interstitial F at the coincidence interface of tetragonal WSi2(110) with Si-terminated 3C-SiC(111), one solute atom per 0.71 nm², matched at 4:9 surface cells, rotated by 0.2°, SiC strained by -1.7% and -2.5% by r2SCAN meta-GGA (remark: not checked against measurements; an idealized interface, with no sites tried inside the SiC; includes a transfer of charge that parted faces wouldn't have) => ΔEFS of an interstitial solute, bulk WSi2 site to SiC fracture surface (negative if bound) -8.66 eV